Calculated properties

L12 NbRu3 [Pm-3m], Ta substituting for Nb, 1 in 8 by r²SCAN → average DOS within approximately ±0.4 eV of the Fermi level 1.054 states/eV per atom
hafnium silicide (Hf₃Si₂) [P4/mbm, No. 127], gold substitutional on silicon (AuSi), substituted fraction x = 1/12 by PBEsol → average DOS within approximately ±0.4 eV of the Fermi level 0.693 states/eV per atom
Mg₃Pd intermetallic [P6₃cm, No. 185], neutral palladium-on-magnesium antisite (PdMg) (site 4 of 4), 24-atom host supercell by HSE03 → average DOS within approximately ±0.4 eV of the Fermi level 0.378 states/eV per atom
calcium copper aluminum germanide (Ca₂Cu₃AlGe₄) [P4̄m2, No. 115], neutral nitrogen interstitial (Nᵢ), 30-atom host supercell by PBEsol → average DOS within approximately ±0.4 eV of the Fermi level 0.278 states/eV per atom
enargite-type Cu₃SbS₄, rhodium substitutional on copper (RhCu) (site 2 of 2), substituted fraction x = 1/12 by vdW-DF2 → average DOS within approximately ±0.4 eV of the Fermi level 0.414 states/eV per atom
ZnWF6 [R-3], Nb substituting for W, 1 in 4 by r²SCAN → average DOS within approximately ±0.4 eV of the Fermi level 0.995 states/eV per atom
TiCoPtCu intermetallic [Pmmm, No. 47], gold substitutional on platinum (AuPt), substituted fraction x = 1/8 by r2SCAN+SOC → average DOS within approximately ±0.4 eV of the Fermi level 0.535 states/eV per atom
Al₃NiCoIrZr₃ [P3, No. 143], neutral iridium-on-zirconium antisite (IrZr), 27-atom host supercell by MS-B86bl → average DOS within approximately ±0.4 eV of the Fermi level 0.577 states/eV per atom
Ta₄Al₅ intermetallic [I4/mmm, No. 139], lead substitutional on aluminum (PbAl) (next to 8 Al and 4 Ta), substituted fraction x = 1/15 by PBEsol → average DOS within approximately ±0.4 eV of the Fermi level 0.466 states/eV per atom
L12 Pt₃V, zirconium substitutional on platinum (Zr(Pt)), substituted fraction x = 1/24 by HSE06 → average DOS within approximately ±0.4 eV of the Fermi level 0.375 states/eV per atom, spin polarisation of the electronic states near the Fermi level 26.17 %, net spin magnetic moment per cell 13.71 μ_B, maximum local spin moment 1.920 μ_B
Ti4AuInN2 [P-6m2], Sn substituting for In, 1 in 4 by SG4 → average DOS within approximately ±0.4 eV of the Fermi level 0.522 states/eV per atom
platinum palladium aluminum germanide (PtPd₃Al₃Ge) [R3, No. 146], copper substitutional on palladium (CuPd), substituted fraction x = 1/12 by PBEsol → average DOS within approximately ±0.4 eV of the Fermi level 0.289 states/eV per atom
nickel silicide (Ni₃Si) [Pm3̄m, No. 221], palladium substitutional on nickel (PdNi), substituted fraction x = 1/24 by PBEsol → average DOS within approximately ±0.4 eV of the Fermi level 0.626 states/eV per atom
RuCoAl2 [P4/mmm] by r2SCAN+rVV10 → average DOS within approximately ±0.4 eV of the Fermi level 0.597 states/eV per atom
lanthanum iridium cobalt phosphide (LaIrCoP₂) [I4̄m2, No. 119], arsenic substitutional on phosphorus (AsP), doped with 10% arsenic by vdW-DF-cx → average DOS within approximately ±0.4 eV of the Fermi level 0.691 states/eV per atom
Ti4Nb4Si5Ge3 [Pm] by BLYP → average DOS within approximately ±0.4 eV of the Fermi level 0.553 states/eV per atom
calcium platinum germanide (Ca₂PtGe₂) [C2/m, No. 12], neutral calcium vacancy (VCa) (8-fold site), 30-atom host supercell by r2SCAN+SOC → average DOS within approximately ±0.4 eV of the Fermi level 0.445 states/eV per atom
ZrPd₆Bi intermetallic [P4/mmm, No. 123], lead substitutional on bismuth (PbBi), substituted fraction x = 1/4 by HSE06 → average DOS within approximately ±0.4 eV of the Fermi level 0.284 states/eV per atom
SrLaIr intermetallic [P3m1, No. 156] by HSEsol → average DOS within approximately ±0.4 eV of the Fermi level 0.394 states/eV per atom
titanium tantalum molybdenum silicide (Ti₂TaMoSi₄) [Pmm2, No. 25], neutral molybdenum-on-titanium antisite (MoTi) (next to 4 Mo, 6 Si and 2 Ti), 32-atom host supercell by HSE06 → average DOS within approximately ±0.4 eV of the Fermi level 0.337 states/eV per atom
RhNiCu₆ intermetallic [P4/mmm, No. 123], neutral hydrogen interstitial (Hᵢ), 32-atom host supercell by GAM → average DOS within approximately ±0.4 eV of the Fermi level 0.688 states/eV per atom
Ge₆Si₅C [Pmm2, No. 25], indium substitutional on silicon (InSi) (site 2 of 5), substituted fraction x = 1/20 by r2SCAN+SOC → average DOS within approximately ±0.4 eV of the Fermi level 0.091 states/eV per atom
rock-salt InSe [Fm-3m] by optB86b-vdW → average DOS within approximately ±0.4 eV of the Fermi level 0.448 states/eV per atom
Ba2Au2SnAs [P-6m2], Zn substituting for As, 1 in 4 by r²SCAN → average DOS within approximately ±0.4 eV of the Fermi level 0.473 states/eV per atom
HfPd₅Al intermetallic [P4/mmm, No. 123] by HISS (remark: doubtful) → average DOS within approximately ±0.4 eV of the Fermi level 0.141 states/eV per atom
BaAl2Sn2 [I4/mmm], neutral Sn-on-Al antisite, 25-atom cell by LDA → average DOS within approximately ±0.4 eV of the Fermi level 0.368 states/eV per atom
Pd₁₂Ag₃Cu intermetallic [P4/mmm, No. 123], neutral palladium vacancy (VPd) (site 3 of 5), 32-atom host supercell by PBEsol → average DOS within approximately ±0.4 eV of the Fermi level 1.016 states/eV per atom
TiAgAl2 [I-4m2], neutral Al-on-Ag antisite, 36-atom cell by HSE06 → average DOS within approximately ±0.4 eV of the Fermi level 0.595 states/eV per atom
NbPtSi [Pnma], Ir substituting for Pt, 1 in 8 by optB88-vdW → average DOS within approximately ±0.4 eV of the Fermi level 0.552 states/eV per atom
V₃Pd₂ intermetallic [I4/mmm, No. 139], neutral carbon interstitial (Cᵢ), 25-atom host supercell by HSE06 → average DOS within approximately ±0.4 eV of the Fermi level 0.563 states/eV per atom
CaPd4Ga2Al [R-3m] by HSE06 (remark: doubtful) → average DOS within approximately ±0.4 eV of the Fermi level 0.271 states/eV per atom
TaIr3 [R-3m] by HSE06 → average DOS within approximately ±0.4 eV of the Fermi level 0.286 states/eV per atom